trigonal Pt2Ga2Sn in P-3m1
functional: HSE06 hybrid DFT
remark: without LO-TO splitting
highest-frequency Γ mode without LO–TO splitting: 211 cm-1

RuBi2AlO6 in R-3
functional: r2SCAN meta-GGA
remark: without LO-TO splitting
highest-frequency Γ mode without LO–TO splitting: 695 cm-1

orthorhombic TaCo6Ti5 in Cmmm
functional: PET-OMat-S (machine-learned potential)
remark: without LO-TO splitting
highest-frequency Γ mode without LO–TO splitting: 304 cm-1

monoclinic Cs3RhClF5 in Cm
functional: DFT (PBEsol)
remark: without LO-TO splitting
highest-frequency Γ mode without LO–TO splitting: 495 cm-1

orthorhombic V2CoAl in Immm
functional: PET-OMat-S (machine-learned potential)
remark: without LO-TO splitting
highest-frequency Γ mode without LO–TO splitting: 371 cm-1

Ag4CuNiSn2 in Pm
functional: PET-OMat-S (machine-learned potential)
remark: without LO-TO splitting
highest-frequency Γ mode without LO–TO splitting: 179 cm-1

tetragonal IrCo8 in I4/mmm
functional: PET-OMat-S (machine-learned potential)
remark: without LO-TO splitting
highest-frequency Γ mode without LO–TO splitting: 258 cm-1

tetragonal Hg2GePbP4 in I-4
functional: SevenNet-0 (machine-learned potential)
remark: without LO-TO splitting
highest-frequency Γ mode without LO–TO splitting: 297 cm-1

monoclinic Mg3CdHf4Pd6 in Pm
functional: PET-OMat-S (machine-learned potential)
remark: without LO-TO splitting
highest-frequency Γ mode without LO–TO splitting: 285 cm-1

cesium titanium iodide double perovskite
functional: DFT (PBEsol)
remark: without LO-TO splitting
highest-frequency Γ mode without LO–TO splitting: 194 cm-1

tetragonal Fe3Pt2Pd3 in P-4m2
functional: SevenNet-l3i5 (machine-learned potential)
remark: without LO-TO splitting
highest-frequency Γ mode without LO–TO splitting: 213 cm-1

orthorhombic Nb3Zr2W3 in Immm
functional: DFT (PBEsol)
remark: without LO-TO splitting
highest-frequency Γ mode without LO–TO splitting: 232 cm-1

triclinic C30H32N2O2 in P-1, at p = 3 GPa
functional: PET-MAD-S 1.6+D3(BJ) (machine-learned potential)
remark: without LO-TO splitting
highest-frequency Γ mode without LO–TO splitting: 3211 cm-1

ScNbRu in Pmmm
functional: PET-OMat-S (machine-learned potential)
remark: without LO-TO splitting
highest-frequency Γ mode without LO–TO splitting: 304 cm-1

tetragonal W3Ag2Ni in P4/mmm
functional: DFT (PBEsol)
remark: without LO-TO splitting
highest-frequency Γ mode without LO–TO splitting: 207 cm-1

cubic ZrIrCuIn in F-43m
functional: vdW-DF-C09
remark: without LO-TO splitting
highest-frequency Γ mode without LO–TO splitting: 194 cm-1